{"formula": "LaSc2Pd", "sg": "P4/mmm", "xc": "r²SCAN", "permittivity at 633 nm (ε1)": -5.9, "permittivity at 633 nm (ε2)": 20}
{"formula": "monoclinic Cl4 Cs1 Mn1 Tl1", "sg": "P2₁/m, #11", "xc": "r2SCAN+U+rVV10", "electron density of states mass [m_e]": 2.0, "effective density of conduction states at 300 K [per cm³]": 6.9e+19, "distance to the next conduction band of its spin [eV]": 0.23, "hole mass [m_e]": 2.2, "hole density of states mass [m_e]": 5.0, "effective density of valence states at 300 K [per cm³]": 2.8e+20}
{"formula": "orthorhombic perovskite barium titanate", "xc": "r2SCAN shifted to the HSE06 gap", "refractive index at 589 nm (along a)": 2.31, "refractive index at 589 nm (along b)": 2.31, "refractive index at 589 nm (along c)": 2.23, "experiment": "refractive index 2.395 (orthorhombic, at 589 nm, least principal value)"}
{"formula": "orthorhombic Cd2 Hg1 S2 Se1", "sg": "Cmc2₁, #36", "xc": "HSE06", "calculated band gap [eV]": 1.39}
{"formula": "hcp hafnium", "xc": "r²SCAN", "formation energy [eV/atom]": 0.00}
{"formula": "hexagonal As2 La6 Pt1", "sg": "P6̄2m, #189", "xc": "r2SCAN+rVV10", "states at the Fermi level per eV per atom of its element (La 5d)": 0.86, "states at the Fermi level per eV per atom of its element (La 4f)": 0.10, "states at the Fermi level per eV per atom of its element (Pt 5d)": 0.12, "states at the Fermi level per eV per atom of its element (As 4s)": 0.015, "states at the Fermi level per eV per atom of its element (As 4p)": 0.15}
{"formula": "tetragonal Ru1 Si1 Sm1", "sg": "P4/nmm, #129", "xc": "r²SCAN", "mean Bader basin volume (Sm) [Å³]": 21.2, "mean Bader basin volume (Ru) [Å³]": 18.6, "mean Bader basin volume (Si) [Å³]": 20.1}
{"formula": "orthorhombic Cd1 O4 Pu1", "sg": "Cmmm, #65", "xc": "r2SCAN shifted to the HSE06 gap", "calculated onset above band gap [eV]": 0.00, "onset of direct absorption at 10 per μm [eV]": 2.41, "direct absorption at 589 nm [per μm]": 0.00, "efficiency of an ideal solar cell 0.5 μm thick by direct absorption [%]": 14.2}
{"formula": "rhombohedral Ce1 Rb1 Te2", "sg": "R3̄m, #166", "xc": "r2SCAN+rVV10", "electron density of states mass [m_e]": 21, "effective density of conduction states at 300 K [per cm³]": 2.4e+21, "distance to the next conduction band of its spin [eV]": 0.00, "hole density of states mass [m_e]": 27, "effective density of valence states at 300 K [per cm³]": 3.6e+21, "distance to the next valence band of its spin [eV]": 0.81}
{"formula": "tetragonal Pd2 Ru1 Ta1", "sg": "P4/mmm, #123", "xc": "r²SCAN", "interband ε2 (0.5 eV)": 28, "interband ε2 (0.75 eV)": 32, "interband ε2 (1 eV)": 36, "interband ε2 (1.25 eV)": 31, "interband ε2 (1.5 eV)": 34, "interband ε2 (2 eV)": 42}
{"formula": "monoclinic Al6 Hf2 Si1", "sg": "C2/m, #12", "xc": "r²SCAN", "field gradient Vzz (Hf) [×10²¹ V/m²]": -7.12, "field gradient's asymmetry (Hf)": 0.89, "quadrupole coupling size (Hf) [MHz]": 580, "highest NQR line (Hf) [MHz]": 114, "field gradient Vzz (Si) [×10²¹ V/m²]": 7.93, "field gradient's asymmetry (Si)": 0.21}
{"formula": "rhombohedral Br2 Ge1 La2", "sg": "R3̄m, #166", "xc": "r2SCAN+rVV10", "calculated least direct gap [eV]": 0.67}
{"formula": "monoclinic RbCr(C₂O₄)₂·2H₂O", "sg": "C2/m, #12", "xc": "r2SCAN+U", "field gradient Vzz (Rb) [×10²¹ V/m²]": 2.80, "field gradient's asymmetry (Rb)": 0.10, "quadrupole coupling size (Rb) [MHz]": 9.03, "highest NQR line (Rb) [MHz]": 4.52, "field gradient Vzz (Cr) [×10²¹ V/m²]": -2.45, "field gradient's asymmetry (Cr)": 0.04}
{"formula": "Ca8As5H", "sg": "I-4", "xc": "HSE06", "calculated least direct gap [eV]": 2.26, "calculated band gap with spin-orbit coupling [eV]": 1.90}
{"formula": "monoclinic Ta2 Te6 V1", "sg": "C2/m, #12", "xc": "r2SCAN+rVV10", "remark": "metallic, and in good metals electrons carry most of the heat", "bulk over shear modulus": 1.61, "longitudinal sound speed [km/s]": 2.63, "transverse sound speed [km/s]": 1.53, "mean sound speed [km/s]": 1.70, "Debye temperature [K]": 167, "minimum lattice thermal conductivity [W/(m K)]": 0.34}
{"formula": "cubic K₂LiAlF₆", "xc": "r²SCAN", "shear modulus [GPa]": 31.6, "Young's modulus [GPa]": 80.1, "Poisson ratio": 0.27, "density [g/cm³]": 3.15, "hydrostatic bulk modulus [GPa]": 57.7, "universal anisotropy index": 1.4, "experiment": "K2LiAlF6 (high-temperature form, P3m1): density 2.998 g/cm³ (single crystal, X-ray density, X-ray diffraction)"}